orthorhombic InCo$_5$Y$_{12}$ in #71 | r2SCAN | states at the Fermi level per eV per atom of its element (Y 4d): 0.61 | states at the Fermi level per eV per atom of its element (Co 3d): 0.47 | states at the Fermi level per eV per atom of its element (In 5s): 0.021 | states at the Fermi level per eV per atom of its element (In 5p): 0.44